r2SCAN on HSE06 geometries predicts that a nitrogen dopant on an oxygen site (N_O) in cubic indium sesquioxide (charge 0, spin 1/2, about C1 symmetry, nucleus: In with 5 O at 2.17 to 2.21 Å and 1 N at 2.19 Å, 2.19 Å from the atom with the most spin) (remark: the isotropic part lacks core polarization) has an isotropic hyperfine coupling constant a_iso for ¹¹⁵In of -169 MHz and a ¹¹⁵In dipolar hyperfine coupling T (A∥ = A_iso + 2T) of -2.52 MHz.